Calculated properties

Calculations on Co at the Rh/TaN coincidence phase boundary, (111) plane of Rh against the Ta-terminated (0001) plane of WC-type TaN (most favorable segregation site, 1 solute per 1.00 nm², supercell with 16:13 surface cells, rotation angle 13.9°, in-plane strains in TaN of 1.5% and 1.5%) with r2SCAN (remark: an idealized interface, with no sites tried inside the TaN) yield a shortest Co-Rh distance from the solute of 2.58 Å, a Bader charge of the Co solute of 0.46 e, a Hirshfeld magnetic moment of the Co solute of 2.12 μB and a Voronoi volume of the Co solute of 13.4 Å³.
Calculations on the reaction Mo(CO)6 → MoC6O6(NH2)* (in which the surface's Si-N bond parts, with what it took from the surface in brackets) at a full inhibitor layer of CF3COOH (bound by CF3COOH + NH2* → C2O2F3* + NH3; 3.4 per nm²) on a-Si3N4 surface bearing 4.3 NH2 groups and 4.3 NH groups per nm² (1.16 nm² supercell, gas pressure 10 Pa) with transition-state theory on r²SCAN+rVV10 (remark: not checked against measurements; its edge-sharing tetrahedra may be unusually reactive; one patch of a glass that a learned potential made; the slab has a lower form; with estimated vibrations) yield a log10 of the net rate per site in s⁻¹, ignoring competing reactions (150 °C) of -19.7, a log10 of the net rate per site in s⁻¹, ignoring competing reactions (250 °C) of -16.0 and a log10 of the net rate per site in s⁻¹, ignoring competing reactions (350 °C) of -13.5.
With r²SCAN+SOC + Boltzmann transport with a constant mean free path, we obtain for Ti2Rh in I4/mmm (r2SCAN structure) (remark: the same calculation in r2SCAN missed its lab check) an ordinary weak-field Hall coefficient at 295 K (negative if electron-like) (field along a) of -0.861 ×10⁻¹⁰ m³/C, an ordinary weak-field Hall coefficient at 295 K (negative if electron-like) (field along c) of 4.04 ×10⁻¹⁰ m³/C and an ordinary weak-field Hall coefficient at 295 K (negative if electron-like) (averaged over directions) of 0.774 ×10⁻¹⁰ m³/C.
With HSE06 ΔSCF on r²SCAN geometries, we obtain for a Ga atom (with a share of the trapped electrons; neighbours O at 1.87, 1.90 and 1.93 Å; nearest metal Zn at 2.53 Å; 1.55 Å from the defect) at an O vacancy (charge 0; the missing O was bonded to 1 Ga and 2 Zn; nearest metals Ga at 1.5 Å, Zn at 1.6 Å, Zn at 1.7 Å, Zn at 3.2 Å and Ga at 3.3 Å) in a-In–Ga–Zn–O with cation ratio In:Ga:Zn = 1:1:2 (remark: not checked against measurements; a learned potential made the glass) a core-level Ga 2p binding-energy shift (relative to its element's mean in the defect-free film) of -0.45 eV.
With CCSD(T)//ωB97X-D3(BJ), we obtain for the gas-phase dissociation Sb(vinyl)Cl2 → SbCl2 + C2H3 (remark: not checked against measurements) a bond dissociation energy at 0 K of 2.83 eV.
With r2SCAN, we obtain for an O atom (bonded to 2 Ga and 1 Zn; 3.51 Å from the defect) at interstitial H (charge -1; as H on metal; nearest metals Ga at 1.6 Å, Zn at 2.1 Å, Ga at 2.7 Å, Ga at 3.1 Å and Ga at 3.2 Å) in amorphous In-Ga-Zn oxide (In:Ga:Zn = 1:2:1) (remark: such values missed their lab check; a learned potential made the glass; usually not the lowest form at this charge; includes a lasting rearrangement of the glass) a quadrupole coupling C_Q of ¹⁷O of 5.79 MHz and a field-gradient asymmetry η of 0.63.
With HSE06 on r²SCAN geometries, we obtain for a Zn atom (neighbours O at 1.88, 1.89, 1.96 and 2.26 Å; nearest metal Ga at 2.83 Å; 3.77 Å from the defect) at interstitial H (charge +1; as a hydroxyl; nearest metals Ga at 2.2 Å, Zn at 2.3 Å, Zn at 2.4 Å, In at 3.1 Å and Ga at 3.1 Å) in low-density a-InGaZnO4 (ρ = 4.75 g/cm³) (remark: such values missed their lab check; a learned potential made the glass; includes a lasting rearrangement of the glass) a quadrupole coupling C_Q of ⁶⁷Zn of 37.3 MHz and a field-gradient asymmetry η of 0.28.
With r²SCAN+rVV10, we obtain for ZrO2 in the tetragonal P42/nmc structure with Er replacing 6.25% of the cations, charge-balanced by vacancies on 1.56% of the O sites (epitaxially strained to the (001) plane of the polar phase at -2% biaxial strain, in its own lowest-energy orientation, single Zr30Er2O63 SQS) (remark: not checked against measurements) a shortest edge of the pseudocubic cell of 4.974 Å, a middle edge of the pseudocubic cell of 5.137 Å and a longest edge of the pseudocubic cell of 5.173 Å.
With binary-encounter-Bethe (BEB) theory on Hartree-Fock orbitals with an ωB97M-V threshold, we obtain for gaseous SnF2(NH2)2 (name: diamidodifluorotin) (remark: not checked against measurements) a total electron-impact ionization cross section at 12 eV of 0.110 Å², a total electron-impact ionization cross section at 15 eV of 0.604 Å², a total electron-impact ionization cross section at 20 eV of 2.09 Å², a total electron-impact ionization cross section at 30 eV of 5.14 Å², a total electron-impact ionization cross section at 50 eV of 8.13 Å² and a total electron-impact ionization cross section at 70 eV of 9.16 Å².
Calculations on the bond scission step ScCl3* → ScCl2* + Cl* on the Al/Sc-terminated (111) facet of Al3Sc decorated with Al adatoms at 16.4 nm⁻² (surface cell area 1.16 nm²) with harmonic transition-state theory on RPBE//rev-vdW-DF2 (remark: the barrier may be too high, as the path starts above the reactants' lowest state; the surface itself rearranges; the layer rearranges into a lower form than its reference; may be too fast, as any rise to the separated fragments isn't counted) yield a log10 of the reaction probability per collision from the gas (300 °C) of 0.0.
With RPBE on rescaled r²SCAN geometries, we obtain for a freestanding 0.21-nm-thick (0001)-oriented thin film of VSi2 in P6_222, #180 (1 monolayer) (remark: this method missed its lab check on elements' work functions) a work function of 4.58 eV.
Calculations on vapor-phase CH3OH addition to VOCl3 producing V(CH3O)(OH)Cl3 with transition-state theory with Eckart tunneling on CCSD(T)//ωB97X-D3(BJ) (remark: not checked against measurements; may be far slower at low pressure; its basis overbinds saddles with such heavy atoms, so the barrier is probably too low) yield a log10 of the rate constant in cm³ molecule⁻¹ s⁻¹ (100 °C, high-pressure limit) of -32.2, a log10 of the rate constant in cm³ molecule⁻¹ s⁻¹ (200 °C, high-pressure limit) of -28.5, a log10 of the rate constant in cm³ molecule⁻¹ s⁻¹ (300 °C, high-pressure limit) of -26.0 and a log10 of the rate constant in cm³ molecule⁻¹ s⁻¹ (400 °C, high-pressure limit) of -24.3.
Calculations on an isolated Ag adatom at a close-packed step of the Ag(100) surface with transition-state theory on PBEsol with r²SCAN+rVV10's prefactor (remark: the same calculation in r2SCAN+rVV10 missed its lab check on barriers) yield a rate per path of hopping along the step's foot (25 °C) of 6.3e+06 s⁻¹, a rate per path of hopping along the step's foot (100 °C) of 8.4e+07 s⁻¹, a rate per path of hopping along the step's foot (250 °C) of 1.6e+09 s⁻¹ and a rate per path of hopping along the step's foot (400 °C) of 8.4e+09 s⁻¹.
With B3LYP-D4/C-PCM with 12 explicit outer waters, we obtain for [WO4]²⁻(aq) (tetrahedrally coordinated, S = 0 state) a mean bond length from W to oxo of 1.794 Å, a mean number of hydrogen bonds donated to the outer waters of 0.0 and a mean number of hydrogen bonds accepted from the outer waters of 8.3.
With RPBE, we obtain for Ti-vacancy-assisted migration of Ti-site Zn in rocksalt TiN (path: the lowest for long-range travel) (remark: a rival form or path lies close; not checked against measurements) a migration volume (positive if pressure raises the barrier) of 7.4 Å³, a slope of the migration barrier with tensile biaxial strain in the (001) plane (minimum over orientations) of -210 meV/%, a slope of the migration barrier with tensile biaxial strain in the (001) plane (maximum over orientations) of -174 meV/%, a slope of the migration barrier with tensile strain under uniaxial stress along [100] (minimum over orientations) of -86 meV/% and a slope of the migration barrier with tensile strain under uniaxial stress along [100] (maximum over orientations) of -56 meV/%.
With PBEsol ΔSCF on r²SCAN+rVV10 geometries, we obtain for a C atom (in C2H5; bonded to 2 H and C, and to O of the surface) of reacted AlEt3 (split into C4H10Al (on Ir and O) and C2H5 (on O)) on Ir(111) slab with a p(2×2) array of O adatoms in threefold fcc positions (¼ monolayer) (surface coverage 0.98 nm⁻²) (remark: its lab check passed, but had no case like this; other products may be lower) a core-level C 1s binding energy (from the Fermi level, calibrated to one measured line) of 285.82 eV.
With PBEsol, we obtain for Hf0.5Zr0.5O2:Nb,N (Pbcn, Nb cation fraction 12.5%, N anion fraction 6.25%) (relaxed lattice parameters and positions (zero stress), one Hf14Zr14Nb4O60N4 SQS, no configurational averaging) (remark: not checked against measurements) a shortest edge of the pseudocubic cell of 4.926 Å, a middle edge of the pseudocubic cell of 5.177 Å and a longest edge of the pseudocubic cell of 5.697 Å.
Calculations on a Ga atom (bonded to 4 O at 1.82 to 1.86 Å) in a-In–Ga–Zn–O with cation ratio In:Ga:Zn = 1:3:2 (non-defective cell, melt-quench realization 5) with r2SCAN (remark: such values missed their lab check; a learned potential made the glass) yield a quadrupole coupling C_Q of ⁷¹Ga of 16.3 MHz and a field-gradient asymmetry η of 0.69.
With B2GP-PLYP-D3(BJ)//ωB97X-D3(BJ), we obtain for the gas-phase dissociative electron attachment e⁻ + GaBr3(NCMe) → GaBr3⁻ + MeCN (NCMe: acetonitrile) (remark: not checked against measurements) a thermochemical threshold energy at 0 K of -1.10 eV.
Calculations on sphalerite-structure AlN:(Ca,V) with 4.17 at.% Ca and 2.08 at.% V relative to all cations (relaxed lattice parameters and positions (zero stress), one Al45Ca2VN48 SQS, no configurational averaging) with HSE06 on r²SCAN+rVV10 geometries (remark: not checked against measurements) yield a highest filled level relative to the wurtzite phase's (aligned at the anions) of 0.57 eV and a lowest empty level relative to the wurtzite phase's (aligned at the anions) of -0.08 eV.
Calculations on CH4 on the γ-TiAl(110) surface terminated by Al with rev-vdW-DF2 yield a zero-point energy change on adsorption of 0.02 eV, a net Bader charge on the adsorbate of -0.03 e, a work function change on adsorption (one adsorbate per 1.37 nm²) of -0.02 eV and a highest harmonic wavenumber of the adsorbate of 3054 cm-1.
Calculations on the decomposition of chemisorbed or physisorbed CH3N(CH2)CH2 to surface-bound CH3N(CH)CH2 and H on Al/Ir-terminated IrAl(110) with optB88-vdW//rev-vdW-DF2 (remark: the same calculation in rev-vdW-DF2 missed its lab check) yield an activation barrier from the adsorbed reactant of 1.00 eV.
Calculations on Ru self-diffusion along the (21-31) twin boundary in hcp Ru with PBEsol (remark: the same calculation in r2SCAN missed its lab check) yield a formation energy of the Ru vacancy of 1.50 eV and a formation energy of the Ru self-interstitial of 1.76 eV.
With transition-state theory on r²SCAN+rVV10 (no better than guessing on published processes), we obtain for the initial uptake of tricarbonyl(trimethylenemethane)ruthenium after the inhibitor CF3COOH (100 Pa; a full layer wherever it stays) on bare Ru(0001) versus methylated amorphous SiO2 (a model of SiOCH), with 2.8 Si-CH3 and 1.4 OH per nm² (precursor at 10 Pa) (remark: this method missed its lab check on sticking probabilities; first steps on ideal surfaces, not a film's selectivity; one patch of a glass that a learned potential made; the slab may have a lower form; this approach missed its lab check on selectivity) a log10 of the uptake rate on Ru(0001) over that on SiOCH (150 °C) of -26.9.
Calculations on the gas-phase ion-pair formation e⁻ + Si(CH2SiMe3)F3 → Si(CH2SiMe3)F2⁺ (rearranged) + F⁻ + e⁻ with PBE0-D3(BJ)//ωB97X-D3(BJ) (remark: not checked against measurements) yield a thermochemical threshold energy at 0 K of 9.13 eV.
With ωB97X-D3(BJ), we obtain for gaseous HfCpMe (name: (cyclopentadienyl)(methyl)hafnium) a Hirshfeld charge on the Hf atom of 0.37 e, a Hirshfeld charge on the cyclopentadienyl ligand of -0.10 e and a Hirshfeld charge on the methyl ligand of -0.26 e.
Calculations on D022 NbPd3 in I4/mmm with r²SCAN+SOC + Boltzmann transport (remark: the same calculation in r2SCAN missed its lab check) yield a phonon-limited resistivity at 373 K (along a) of 14.4 μΩ cm, a phonon-limited resistivity at 373 K (along c) of 25.6 μΩ cm and a phonon-limited resistivity at 373 K (averaged over directions) of 16.8 μΩ cm.
With ωB97M-V/SMD//B3LYP-D4, we obtain for Si–Ge bond oxidation in Si(GeH3)2F-GeH3 (SiGe cluster model) by aqueous H2O2 (3 extra explicit H2O, [etchant] = 1 M, multistep oxidation pathway) (remark: this method missed its lab check) a Gibbs energy of the reactant complex relative to the separated reactants (25 °C) of 25.3 kJ/mol, a Gibbs energy of the intermediate relative to the separated reactants (adduct, 25 °C) of 53.3 kJ/mol, a Gibbs energy of the second transition state relative to the separated reactants (Ge-O forms, Si-Ge breaks and O-O breaks, 25 °C) of 89.3 kJ/mol and a Gibbs energy of the product complex relative to the separated reactants (25 °C) of -423.1 kJ/mol.
With r²SCAN + a Boltzmann size-effect model, we obtain for C54 TiSi2 in Fddd, #70 ((001) surface on top, current in-plane and orthogonal to [110], single-crystal, purely diffuse surfaces, axes labelled a shortest, c longest) (remark: not checked against measurements; its bulk resistivity comes from a calculation that missed its lab check) a thin-film resistivity at 295 K (5 nm thick) of 18.0 μΩ cm, a thin-film resistivity at 295 K (10 nm thick) of 14.6 μΩ cm and a thin-film resistivity at 295 K (20 nm thick) of 12.6 μΩ cm.
With LDA on r²SCAN+rVV10 geometries, we obtain for an unsupported (100) nanosheet comprising 6 cationic layers of m-Hf0.5Zr0.5O2 (P21/c) (cations ordered in alternating Hf and Zr planes, 1 H2O per surface, in-plane cell area 27 Å²) (remark: the same calculation in r2SCAN+rVV10 missed its lab check) a surface energy (mean of both faces, relative to the crystal and free H2O at 0 K) of 0.66 J/m² and an energy change from the bare film (per H2O taken up, negative if favorable) of -2.149 eV.
Calculations on wurtzite Al0.75Sc0.25N with Si on 6.25% of the cation sites and compensating vacancies on 2.08% of the cation sites ((0001) film at -2% biaxial strain, one quasi-random Al32Sc12Si3N48 cell, single domain) with PBEsol (remark: the same calculation in r2SCAN+rVV10 missed its lab check) yield a piezoelectric constant d33,f of a clamped film (along its normal) of 6.60 pm/V.
Calculations on a pair of neutral Ni and Sb atoms in vacuum (lowest-lying state found, measured from the free-atom dissociation limit) with scalar-relativistic ωB97M-V (remark: not checked against measurements) yield an interaction energy (0.3 Å apart) of 8858.3 eV, an interaction energy (0.35 Å apart) of 5959.9 eV, an interaction energy (0.4 Å apart) of 4166.5 eV, an interaction energy (0.45 Å apart) of 2995.4 eV, an interaction energy (0.5 Å apart) of 2139.3 eV and an interaction energy (0.6 Å apart) of 1140.5 eV.